Calculated properties

Calculations on Nb2CAs MAX phase with r2SCAN yield a vibrational free energy (50 K) of 53 meV/atom, a vibrational free energy (100 K) of 51 meV/atom, a vibrational free energy (200 K) of 40 meV/atom, a vibrational free energy (298 K) of 21 meV/atom, a vibrational free energy (600 K) of -78 meV/atom and a vibrational free energy (1000 K) of -267 meV/atom.